{"formula": "trigonal Pb2MgSe3", "sg": "No. 164", "case": "point defect Br_Se (site 3 of 4), 1 in 18", "xc": "HSE06 hybrid DFT", "computed widest gap near the Fermi level [eV]": 0.424, "computed gap between filled and empty levels [eV]": 0.000}
{"formula": "monoclinic ReMo4S9Te", "sg": "No. 8", "xc": "r2SCAN+D3(BJ)", "lattice constant a [Å]": 18.00, "lattice constant b [Å]": 3.230, "lattice constant c [Å]": 9.729, "density [g/cm³]": 5.813, "mean distance to the nearest neighbour [Å]": 2.411, "β of the conventional cell [°]": 94.93}
{"formula": "β-silicon nitride", "case": "point defect In_Si, 1 in 12", "xc": "r2SCAN meta-GGA", "remark": "doubtful: the moment doesn't fit the electron count, so bands are partly filled on this k-mesh", "net spin moment of the cell [μB]": 0.722, "largest spin moment on one atom [μB]": 0.166}
{"formula": "tetragonal Al6Cu4NiRu", "sg": "No. 99", "xc": "r2SCAN meta-GGA", "density of states within about 0.4 eV of the Fermi level [states/eV per atom]": 0.235}
{"formula": "BaSi2", "sg": "P4332", "xc": "BEEF-vdW", "computed gap between filled and empty levels [eV]": 0.100}
{"formula": "cubic TiHf3O8", "sg": "No. 215", "xc": "DD-RSH-CAM", "computed widest gap near the Fermi level [eV]": 6.327, "computed gap between filled and empty levels [eV]": 6.327}
{"formula": "rhombohedral MoTa2HfC3", "sg": "No. 160", "case": "point defect Ti_Ta (site 1 of 2), 1 in 8", "xc": "r2SCAN meta-GGA", "lattice constant a [Å]": 3.114, "lattice constant c [Å]": 30.79, "mean distance from the doped site to its 3 nearest neighbours [Å]": 2.138, "change in volume per atom [%]": -0.393}
{"formula": "tetragonal Au4Pd2Ba(101) slab", "sg": "No. 139", "case": "12.9 Å film", "xc": "DFT (PBEsol)", "work function [eV]": 4.90}
{"formula": "Co2PdNi6", "sg": "C2/m", "xc": "r2SCAN+rVV10", "density of states within about 0.4 eV of the Fermi level [states/eV per atom]": 1.034, "spin polarisation near the Fermi level [%]": -72.95, "largest spin moment on one atom [μB]": 2.036}
{"formula": "orthorhombic In5Au3Sb(100) slab", "sg": "No. 44", "case": "9.3 Å film", "xc": "DFT-LDA", "computed band gap [eV]": 0.00}
{"formula": "In2Pd", "case": "(111)-oriented slab, about 7 Å thick", "xc": "OFR2", "remark": "doubtful", "density of states within about 0.2 eV of the Fermi level [states/eV per atom]": 0.560}
{"formula": "hexagonal GaAgV4C2", "sg": "No. 187", "xc": "DFT-LDA", "density of states within about 0.4 eV of the Fermi level [states/eV per atom]": 0.589}
{"formula": "trigonal GaYI", "sg": "No. 164", "xc": "r2SCAN+D3(BJ)", "volume [Å³/atom]": 28.6}
{"formula": "Cd2SnO4", "sg": "Pbam", "case": "C substituting for O (5-fold site), 1 in 16", "xc": "DFT (PBEsol)", "substitution energy [eV]": 7.39}
{"formula": "tetragonal rutile tin dioxide(101) slab", "case": "8.0 Å film", "measured": "SnO2 (P42/mnm): electron affinity = 4.8 eV", "xc": "SCAN", "electron affinity [eV]": 6.32}
{"formula": "monoclinic Ru5Nb3Ta2", "sg": "No. 10", "case": "point defect Ti_Ta, 1 in 6", "xc": "r2SCAN meta-GGA", "substitution energy [eV]": -0.56}
{"formula": "orthorhombic Fr2GeP2", "sg": "No. 72", "case": "point defect Nb_Ge, 10% Nb", "xc": "HSEsol", "remark": "doubtful: the cell isn't fully relaxed", "computed widest gap near the Fermi level [eV]": 0.953, "computed gap between filled and empty levels [eV]": 0.953, "net spin moment of the cell [μB]": 1, "largest spin moment on one atom [μB]": 0.530}
{"formula": "tetragonal Mn4WNb5(110) slab", "sg": "No. 123", "case": "8.7 Å film", "xc": "r2SCAN meta-GGA", "work function [eV]": 4.48}
{"formula": "rhombohedral La4Sr2BaO9", "sg": "No. 146", "xc": "r2SCAN meta-GGA", "volume [Å³/atom]": 18.9}
{"formula": "tetragonal CuNi3Fe2(110) slab", "sg": "No. 123", "case": "10.5 Å film", "xc": "r2SCAN+rVV10", "density of states within about 0.2 eV of the Fermi level [states/eV per atom]": 0.734, "spin polarisation near the Fermi level [%]": -60.02, "largest spin moment on one atom [μB]": 3.277}
{"formula": "orthorhombic ZrSc4N5", "sg": "No. 71", "xc": "DFT (PBEsol)", "remark": "without LO-TO splitting", "top optical phonon [cm-1]": 568}
{"formula": "rhombohedral ZnAgPt2Sc4", "sg": "No. 166", "case": "neutral point defect Sc_Pt, 32-atom cell, from the pure elements", "xc": "DFT (PBEsol)", "defect formation energy [eV]": 3.27}
{"formula": "orthorhombic Ga3AuCa4", "sg": "No. 25", "case": "neutral point defect Au_Ga (site 2 of 3), 32-atom cell, from the pure elements", "xc": "SevenNet-l3i5 (machine-learned potential)", "remark": "doubtful: it relaxed to a cell whose proportions differ from the given one's by over 8%", "defect formation energy [eV]": -0.64}
{"formula": "tetragonal Al2Zr3", "sg": "No. 136", "case": "point defect Ti_Zr (site 2 of 3), 1 in 24", "xc": "rMS-RPBEl", "remark": "doubtful: it includes the strain energy of another functional's geometry", "substitution energy [eV]": 0.43}
{"formula": "tetragonal FeRuY2Si2", "sg": "No. 115", "case": "point defect Ge_Si, 1 in 8", "xc": "r2SCAN meta-GGA", "density of states within about 0.4 eV of the Fermi level [states/eV per atom]": 0.702}
{"formula": "SrMg2Zn2Ge2", "sg": "R-3m", "case": "Au substituting for Zn, 1 in 8", "xc": "HSE06 hybrid DFT", "remark": "doubtful", "density of states within about 0.4 eV of the Fermi level [states/eV per atom]": 0.174}
{"formula": "orthorhombic Cu2CaO3", "sg": "No. 59", "case": "point defect Au_Cu, 1 in 16", "xc": "BEEF-vdW", "remark": "doubtful: the cells may differ in a second way, such as a distortion that only some of them made, so their differences needn't come from the stated change", "density of states within about 0.4 eV of the Fermi level [states/eV per atom]": 0.268}
{"formula": "ScCuGe", "sg": "P-62m", "case": "(10-10) surface, 5.6 Å film", "xc": "r2SCAN+SOC", "remark": "doubtful: it includes the strain energy of another functional's geometry", "surface energy [J/m2]": 1.83}
{"formula": "cubic Pd3V", "sg": "No. 221", "case": "point defect Pb_V, 25% Pb", "xc": "DFT (PBEsol)", "remark": "not the ground state", "lattice constant a [Å]": 3.888, "mean distance from the doped site to its 12 nearest neighbours [Å]": 2.818, "change in volume per atom [%]": 4.001}
{"formula": "tetragonal NiRu4Hf5", "sg": "No. 123", "xc": "r2SCAN+rVV10", "volume [Å³/atom]": 16.5}
{"formula": "tetragonal Rh3NbTi2(110) slab", "sg": "No. 123", "case": "8.2 Å film", "xc": "DFT-LDA", "work function [eV]": 4.49}
{"formula": "tetragonal InPd6Ti", "sg": "No. 123", "case": "point defect Nb_Ti, 1 in 4", "xc": "r2SCAN+rVV10", "substitution energy [eV]": 0.57}